- HgZn2SeTe2 [Imm2]: PBE conduction-band effective mass 0.04 mₑ
- Fe2PtNi [Pmmm]: LDA density of states N(E) averaged over approximately E_F ± 0.2 eV 0.662 states/eV per atom, average electron speed at the Fermi level 3.934 10⁵ m/s, spin polarisation near the Fermi level -39.54 %, highest spin magnetic moment among all atomic sites 2.617 Bohr magnetons
- Si2CO2, Ga substitutional on Si (Ga(Si)) in a sheet, 1 in 8: SevenNet-l3i5 (machine-learned potential) substitution energy 1.03 eV
- YSc2N3 [I4/mmm]: AM05 calculated band gap E_g 0.00 eV